compound & space group & theory & convex hull distance ΔE$_{hull}$ [meV/atom] & ρ$_{calc}$ [g/cm^3] \\
\hline
Mo$_3$Cu$_2$Rb$_2$O$_{12}$ & No. 15 & r2SCAN+U & 13 & 3.91 \\